Computed values

compound; symmetry; functional; result
Nb6Si2O11; C2/m; r²SCAN; "density ρ 5.77 g cm⁻³; decomposition energy (negative if stable) 145 meV per atom; E_coh per atom 6.60 eV per atom"
LiSiSe2; P2/c; r²SCAN+rVV10; "elastic shear modulus 19 GPa; Young modulus 47 GPa"